Computed values

With r²SCAN, we obtain for 9R perovskite BaSiO₃ ((112̄0) biaxial strain, ε∥ = +2.4%, ε⊥ = 0) a strain energy of 15.54 meV atom⁻¹ and an average in-plane stress (tensile positive) of 8.227 GPa.
With GGA-PBEsol, we obtain for NaBiHf₂O₆ (space group R3, No. 146) (uniaxial strain ε = +3% along [112̄0]) a strain energy of 6.903 meV atom⁻¹ and a uniaxial stress σ (positive in tension) of 5.611 GPa.
With WC, we obtain for wurtzite CdSe (space group P6₃mc, No. 186) ([112̄0] axis strained by -2.25%, remaining dimensions unchanged) a strain energy of 3.373 meV atom⁻¹ and a uniaxial stress σ (positive in tension) of -1.699 GPa.
With PET-OMat-S (machine-learned potential), we obtain for InAl2NAs2 (space group Imm2) (-1.5% biaxial strain in the (100) plane) a strain energy of 4.897 meV atom⁻¹ and an average in-plane stress (tensile positive) of -2.572 GPa.
Calculations on MgTe (space group F-43m) (-1.2% uniaxial strain along [110]) with r²SCAN yield a strain energy of 0.602 meV atom⁻¹ and a uniaxial stress σ (positive in tension) of -0.477 GPa.
Calculations on BiSAt (space group P2₁/m, No. 11) ([100] axis strained by +4.5%, remaining dimensions unchanged) with BEEF-vdW yield a strain energy of 2.206 meV atom⁻¹ and a uniaxial stress σ (positive in tension) of 0.375 GPa.
Calculations on diamond (C) (biaxially strained by -3% in the (110) plane) with DFT-LDA yield a strain energy of 42.70 meV atom⁻¹ and an average in-plane stress (tensile positive) of -43.67 GPa.
Calculations on ordered MgS₀.₆Se₀.₂Te₀.₂ (space group Imm2, No. 44) (strained +4.5% in shear between [100] and [010]) with vdW-DF-cx yield a strain energy of 1.694 meV atom⁻¹ and a shear stress component of 0.476 GPa.
Calculations on ordered ZnSe₀.₂₅S₀.₅Te₀.₂₅ (space group Cm, No. 8) ([100] axis strained by +3.6%, remaining dimensions unchanged) with GGA-PBEsol yield a strain energy of 9.514 meV atom⁻¹ and a uniaxial stress σ (positive in tension) of 3.747 GPa.
Calculations on ordered Cs₀.₅Rb₀.₅HS (space group Pm, No. 6) (biaxially strained by +0.75% in the (100) plane) with GGA-PBEsol yield a strain energy of 0.173 meV atom⁻¹ and an average in-plane stress (tensile positive) of 0.135 GPa.
With r²SCAN+D4, we obtain for In₆As₅N (space group P31m, No. 157) (biaxially strained by -1% in the (101̄0) plane) a strain energy of 1.844 meV atom⁻¹ and an average in-plane stress (tensile positive) of -1.198 GPa.
Calculations on cubic AlP (uniaxial strain ε = +2.4% along [111]) with GFN1-xTB (tight binding) yield a strain energy of 4.463 meV atom⁻¹ and a uniaxial stress σ (positive in tension) of 2.765 GPa.
Calculations on TaRu5Si4 (space group P4/mmm) (-1.5% biaxial strain in the (110) plane) with GAM (remark: doubtful) yield a strain energy of 9.929 meV atom⁻¹.
Calculations on ordered Mg₀.₆Zn₀.₄O (space group R3̄m, No. 166) ((0001) biaxial strain, ε∥ = +1.6%, ε⊥ = 0) with rigid-ion Morse (force field) yield a strain energy of 6.081 meV atom⁻¹ and an average in-plane stress (tensile positive) of 6.277 GPa.
Calculations on MgAl₂O₄ spinel ([111] axis strained by -4.5%, remaining dimensions unchanged) with PET-OMat-S (machine-learned potential) yield a strain energy of 23.82 meV atom⁻¹ and a uniaxial stress σ (positive in tension) of -17.98 GPa.
Calculations on AlB₂P₃ (space group P3m1, No. 156) (uniaxial strain ε = +0.75% along [0001]) with PET-OMat-S (machine-learned potential) yield a strain energy of 0.634 meV atom⁻¹ and a uniaxial stress σ (positive in tension) of 1.899 GPa.